DFT results

1. initially bare monoclinic ZrO2(-111), after replacing 0.8 O per nm² by 2 F each, 1.33 nm² cell: r2SCAN+rVV10 mean Bader charge before modification of surface Zr bonded to 1 F of the added atoms 2.65 e, post-modification mean Bader charge of surface Zr bound to 1 added F 2.70 e, mean d(Zr–O) of intact back bonds, pre-modification, surface Zr receiving 1 added F 2.174 Å, mean bond distance from surface Zr carrying 1 added F to its back-bonded O neighbours, intact bonds, after modification 2.156 Å
2. AlN(10-10), with one OH on each top Al and one H on each top N, after adsorbing 8.6 HCl per nm², 0.93 nm² cell: r2SCAN+rVV10 (remark: a rebuilt layer, which a real surface needn't reach; the starting surface has a lower form) initial mean Bader charge on lifted surface N with 2 bonds to added H -2.09 e, average Bader charge after modification on lifted surface N bonded to 2 added H -1.12 e
3. HBr/In2O3(111) (bixbyite phase, coverage 10.1 nm⁻², clean starting surface), 1.78 nm^2 surface supercell: r2SCAN+rVV10 (remark: a rebuilt layer, which a real surface needn't reach) initial mean Bader charge on lifted surface O with 1 bonds to added H -1.28 e, average Bader charge after modification on lifted surface O bonded to 1 added H -1.27 e, mean intact O–In back-bond length prior to modification for a raised surface O atom that binds 1 added H 2.222 Å, O–In bond length following modification, averaged over the intact back bonds of raised surface O bonded to 1 added H 2.138 Å
4. HBr-covered MgO(100) (11.4 HBr/nm², initially bare), 1.41 nm^2 surface supercell: r2SCAN+rVV10 (remark: a rebuilt layer, which a real surface needn't reach) initial mean Bader charge on lifted surface O with 1 bonds to added H -1.74 e, average Bader charge after modification on lifted surface O bonded to 1 added H -1.49 e, mean intact O–Mg back-bond length prior to modification for a raised surface O atom that binds 1 added H 2.098 Å, O–Mg bond length following modification, averaged over the intact back bonds of raised surface O bonded to 1 added H 2.059 Å
5. palladium (111) surface, bare before adsorption, with 1.3 × 10¹⁴ H atoms/cm² adsorbed, 0.79 nm^2 surface supercell: r2SCAN+rVV10 (remark: its electronic state is in doubt; r2SCAN+rVV10's magnetism here may be an artefact) mean Bader charge before modification of surface Pd bonded to 1 H of the added atoms -0.04 e, post-modification mean Bader charge of surface Pd bound to 1 added H 0.01 e, average backbond length to Pd before the modification for surface Pd bound to 1 of the added H (intact backbonds only) 2.754 Å, average backbond length to Pd after the modification for surface Pd bound to 1 of the added H (intact backbonds only) 2.769 Å
6. Si0.5Ge0.5(100), with OH on each dimer's Si and H on its Ge, on alternate sides of the row, after replacing 0.8 OH per nm² by Cl, 1.23 nm^2 surface supercell: r2SCAN+rVV10 (remark: one random arrangement of the alloy) mean Bader charge before modification of surface Ge bonded to 1 Cl of the added atoms 0.11 e, post-modification mean Bader charge of surface Ge bound to 1 added Cl 0.19 e, mean length of the intact back bonds to Ge, Si before the modification (surface Ge bonded to 1 Cl of the added atoms) 2.436 Å, mean length of the intact back bonds to Ge, Si after the modification (surface Ge bonded to 1 Cl of the added atoms) 2.436 Å
7. 4H-SiC(0001), with one H on each top Si atom, after adsorbing 4.1 HF per nm², 0.98 nm² cell: r2SCAN+rVV10 (remark: a rebuilt layer, which a real surface needn't reach; on the hexagonally stacked one of this polytype's two terraces) initial mean Bader charge on lifted surface C with 1 bonds to added H -2.89 e, average Bader charge after modification on lifted surface C bonded to 1 added H -1.54 e, mean intact C–Si back-bond length prior to modification for a raised surface C atom that binds 1 added H 1.879 Å, C–Si bond length following modification, averaged over the intact back bonds of raised surface C bonded to 1 added H 1.862 Å
8. initially bare rutile-phase TiO2(110) with O replaced by Br (2 Br per O) at an areal density of 0.9 O nm⁻², 1.15 nm^2 surface supercell: r2SCAN+rVV10 (remark: a rebuilt layer, which a real surface needn't reach; sensitive to the slab's thickness) mean Bader charge before modification of surface Ti bonded to 1 Br of the added atoms 2.33 e, post-modification mean Bader charge of surface Ti bound to 1 added Br 2.29 e, mean d(Ti–O) of intact back bonds, pre-modification, surface Ti receiving 1 added Br 1.991 Å, mean bond distance from surface Ti carrying 1 added Br to its back-bonded O neighbours, intact bonds, after modification 1.953 Å
9. reconstruction of the F-bearing fluorinated (10-10) face of hexagonal wurtzite ZnO, with 4.5 O removed per nm² and 2 F put in place of each, 1.34 nm^2 surface supercell: r2SCAN+rVV10 (remark: a rebuilt layer, which a real surface needn't reach) mean Bader charge before modification of surface Zn bonded to 1 F of the added atoms 1.32 e, post-modification mean Bader charge of surface Zn bound to 1 added F 1.37 e, initial average length of the back bonds to fluorine and oxygen left intact by the modification, for surface zinc that binds 1 of the introduced fluorine atoms 1.964 Å, average length of intact back bonds to F and O after modification, for surface Zn bonded to 1 added F 1.956 Å
10. mono-H-terminated Si(100)-(2×1) (one H bonded to each dimer atom) following adsorption of 5.1 HCl per nm², 1.18 nm^2 surface supercell: r2SCAN+rVV10 (remark: a rebuilt layer, which a real surface needn't reach) initial mean Bader charge on lifted surface Si with 3 bonds to added Cl 0.68 e, average Bader charge after modification on lifted surface Si bonded to 3 added Cl 1.87 e, Si–Si distance prior to modification, averaged over the intact back bonds of a lifted surface Si that ends up bound to 3 added Cl 2.408 Å, average length of the intact Si–Si back bonds after surface modification, for a lifted surface Si bonded to 3 added Cl 2.339 Å
11. aluminum (111) surface, bare before adsorption, with 1.2 × 10¹⁴ Br atoms/cm² adsorbed, 0.83 nm^2 surface supercell: r2SCAN+rVV10 mean Bader charge before modification of surface Al bonded to 1 Br of the added atoms 0.01 e, post-modification mean Bader charge of surface Al bound to 1 added Br 0.76 e, average backbond length to Al before the modification for surface Al bound to 1 of the added Br (intact backbonds only) 2.833 Å, average backbond length to Al after the modification for surface Al bound to 1 of the added Br (intact backbonds only) 2.925 Å
12. initially bare α-quartz SiO2(0001), closed by siloxane bridges, after adsorbing 4.9 HF per nm², 1.44 nm² cell: r2SCAN+rVV10 (remark: a rebuilt layer, which a real surface needn't reach) mean Bader charge before modification of surface Si bonded to 1 F of the added atoms 3.35 e, post-modification mean Bader charge of surface Si bound to 1 added F 3.36 e, mean d(Si–O) of intact back bonds, pre-modification, surface Si receiving 1 added F 1.606 Å, mean bond distance from surface Si carrying 1 added F to its back-bonded O neighbours, intact bonds, after modification 1.612 Å
13. initially clean a-HfO2 after O → 2 Br exchange at 5.0 O sites per nm², 1.20 nm^2 surface supercell: r2SCAN+rVV10 (remark: a rebuilt layer, which a real surface needn't reach; one patch of a glass that a learned potential made) initial mean Bader charge on lifted surface Hf with 5 bonds to added Br 2.67 e, average Bader charge after modification on lifted surface Hf bonded to 5 added Br 2.25 e
14. Cl-covered RuAl(110) at a coverage of 4.0 Cl atoms/nm², starting from the clean surface, 1.00 nm^2 surface supercell: r2SCAN+rVV10 (remark: r2SCAN+rVV10's magnetism here may be an artefact) mean Bader charge before modification of surface Ru bonded to 1 Cl of the added atoms -1.83 e, post-modification mean Bader charge of surface Ru bound to 1 added Cl -1.58 e, mean d(Ru–Al) of intact back bonds, pre-modification, surface Ru receiving 1 added Cl 2.577 Å, mean bond distance from surface Ru carrying 1 added Cl to its back-bonded Al neighbours, intact bonds, after modification 2.590 Å
15. originally adsorbate-free amorphous InGaZnO4 following an uptake of 1.7 HF per nm², 1.16 nm^2 surface supercell: r2SCAN+rVV10 (remark: a rebuilt layer, which a real surface needn't reach; one patch of a glass that a learned potential made) mean Bader charge before modification of surface In bonded to 1 F of the added atoms 1.92 e, post-modification mean Bader charge of surface In bound to 1 added F 1.99 e, mean d(In–O) of intact back bonds, pre-modification, surface In receiving 1 added F 2.092 Å, mean bond distance from surface In carrying 1 added F to its back-bonded O neighbours, intact bonds, after modification 2.129 Å
16. GaN(0001) with 75% of the surface Ga atoms terminated by OH and 25% by H2O, after adsorption of 3.8 HF/nm², 1.05 nm^2 surface supercell: r2SCAN+rVV10 (remark: a rebuilt layer, which a real surface needn't reach; the polar slab has an unscreened field; the starting surface has a lower form) mean Bader charge before modification of surface Ga bonded to 1 F of the added atoms 1.74 e, post-modification mean Bader charge of surface Ga bound to 1 added F 1.78 e, mean d(Ga–N) of intact back bonds, pre-modification, surface Ga receiving 1 added F 1.944 Å, mean bond distance from surface Ga carrying 1 added F to its back-bonded N neighbours, intact bonds, after modification 1.926 Å